At the r²SCAN level, In3GaAs2Sb2 [Amm2] (-1% biaxial strain in the (010) plane) shows a d_max from In to its first coordination shell of 2.784 Å and an εzz (z normal to the (010) plane) of 0.668 %. At the r²SCAN+D3(BJ) level, monoclinic In2Se5 [No. 9] (-1% axial strain in the [100] direction) shows a d_max from In to its first coordination shell of 2.737 Å and a mean transverse strain ε_trans of 0.249 %. At the PBEsol level, triclinic Fe9Al8In4 [No. 1] (+1.5% (100) biaxial strain) shows a d_max from In to its first coordination shell of 3.311 Å and an εzz (z normal to the (100) plane) of -1.036 %. According to r²SCAN, triclinic AgAu5In4Sb4 [No. 2] has a d_max from In to its first coordination shell of 2.903 Å. According to r²SCAN, In2B2PAs3 [Cm] (-0.75% biaxial strain in the (010) plane) has a d_max from In to its first coordination shell of 2.616 Å and an εzz (z normal to the (010) plane) of 0.520 %. According to r²SCAN, In3Al3As4P2 [Cm] (at 0.5 GPa) has a d_max from In to its first coordination shell of 2.669 Å and a volume change of -0.700 %. At the r²SCAN level, orthorhombic In3Al2N4As [No. 44] (-0.8% (001) biaxial strain) shows a d_max from In to its first coordination shell of 2.200 Å and an εzz (z normal to the (001) plane) of 0.995 %. According to r²SCAN, orthorhombic MgRuIn [No. 38] (-3.6% (001) biaxial strain) has a d_max from In to its first coordination shell of 3.602 Å and an εzz (z normal to the (001) plane) of 2.911 %. According to r²SCAN, K4InBrCl4 [Cm] (+2.4% biaxial strain in the (001) plane) has a d_max from In to its first coordination shell of 3.276 Å and an εzz (z normal to the (001) plane) of -1.737 %. At the PBEsol level, orthorhombic In2Se [No. 42] (under 1.5 GPa pressure) shows a d_max from In to its first coordination shell of 3.068 Å and a volume change of -5.721 %. At the r²SCAN level, In2Si2O7 [P21/m] (+0.75% uniaxial strain along [100]) shows a d_max from In to its first coordination shell of 2.516 Å and a mean transverse strain ε_trans of -0.269 %. At the HSE06 level, InGa4P3Sb2 [Imm2] (-0.8% uniaxial strain along [001]) shows a d_max from In to its first coordination shell of 2.741 Å and a mean transverse strain ε_trans of 0.252 %. At the r²SCAN level, wolframite-type InNbO4 (+0.8% axial strain in the [100] direction) shows a d_max from In to its first coordination shell of 2.251 Å and a mean transverse strain ε_trans of -0.317 %. According to HSE06, orthorhombic Al2InAs3 [No. 36] has a d_max from In to its first coordination shell of 2.641 Å. According to PBEsol, monoclinic In8Ge3 [No. 12] (+3.6% (001) biaxial strain) has a d_max from In to its first coordination shell of 3.637 Å. At the PBEsol level, YFeIn [C2/m] (at 2 GPa) shows a d_max from In to its first coordination shell of 2.693 Å and a volume change of -2.246 %. According to r²SCAN, Hf2InTe4 [P2/m] (+1% uniaxial strain along [010]) has a d_max from In to its first coordination shell of 3.455 Å and a mean transverse strain ε_trans of -0.230 %. At the r²SCAN level, orthorhombic SrIn2O4 [No. 40] shows a d_max from In to its first coordination shell of 2.076 Å. At the r²SCAN level, AlInBi4Se8 [P2/m] (-1% uniaxial strain along [100]) shows a d_max from In to its first coordination shell of 2.832 Å and a mean transverse strain ε_trans of 0.439 %. According to HSE06, In7AlSb8 [Amm2] (-3% uniaxial strain along [010]) has a d_max from In to its first coordination shell of 2.858 Å and a mean transverse strain ε_trans of 0.771 %. At the r²SCAN level, orthorhombic Au7Cu2In2 [No. 71] shows a d_max from In to its first coordination shell of 3.194 Å. According to PBEsol, triclinic In4ZrTe4 [No. 2] (+2% axial strain in the [001] direction) (remark: doubtful) has a d_max from In to its first coordination shell of 4.023 Å. At the r²SCAN level, monoclinic Sr4Ni3PdIn4 [No. 6] (-1% (010) biaxial strain) shows a d_max from In to its first coordination shell of 2.866 Å and an εzz (z normal to the (010) plane) of 1.100 %. According to r²SCAN, Hf5TiRh8In2 [P2/m] (-2.4% biaxial strain in the (100) plane) has a d_max from In to its first coordination shell of 3.195 Å and an εzz (z normal to the (100) plane) of 3.499 %.